Calculated properties

[r²SCAN+U] gallium vanadium oxide GaV2O4 [No. 141]: calculated band-gap energy = 0.0 eV
[GW (G0W0 from HSE06)] scheelite calcium wolframate: calculated band-gap energy = 6.9 eV